Task: estimate the PBEsol result for a (1 1 0)-oriented surface of ZrHf<sub>2</sub>CN<sub>2</sub> [I4mm] (6.8 Å thick).
Answer: surface energy σ 1.7 J/m²

Q: What does MACE-MPA-0 (machine-learned potential) give for a (0 0 1)-oriented surface of Ga<sub>2</sub>Ni<sub>3</sub>Sb<sub>2</sub> [C2/m] (15.4 Å thick)?
A: The surface energy σ is 0.7 J/m².

Q: What does vdW-DF give for a (11-20)-oriented surface of Ti<sub>2</sub>CN [R-3m] (6.1 Å thick) (remark: doubtful: it includes the strain energy of another functional's geometry)?
A: The surface energy σ is 3.2 J/m².

Task: estimate the revPBE result for a (1 1 0)-oriented surface of zincblende BP [F-43m] (6.4 Å thick).
Answer: surface energy σ 1.8 J/m²

Q: What does SCAN give for the (111) surface of antifluorite Mg2Ge [Fm-3m] (14.7 Å film) (remark: doubtful: it includes the strain energy of another functional's geometry)?
A: The surface energy σ is 0.7 J/m².

Q: What does PET-MAD-S 1.6 (machine-learned potential) give for a (1 1 0)-oriented surface of Cu<sub>2</sub>Cd [I4/mmm] (6.5 Å thick)?
A: The surface energy σ is 1.2 J/m².

Q: What does RPBE give for the (11-20) surface of Pb2SnSe3 [P-3m1] (10.7 Å film) (remark: doubtful: it includes the strain energy of another functional's geometry)?
A: The surface energy σ is 0.3 J/m².

Q: What does PBEsol give for a (10-10)-oriented surface of InAuO<sub>2</sub> [R-3m] (5.7 Å thick)?
A: The surface energy σ is 1.3 J/m².